Computed values

compound, symmetry, method, result
orthorhombic HfS5Sr2Zn, "Cmc21, no. 36", r2SCAN + SOC, "undoped Seebeck coefficient (a, 600 K) -826 μV/K; undoped Seebeck coefficient (b, 600 K) 840 μV/K"
tetragonal Fe4Hf5V, "P4/mmm, no. 123", r2SCAN + SOC, magnetic anisotropy constant -0.060 MJ/m³; magnetic anisotropy energy -0.012 meV per magnetic atom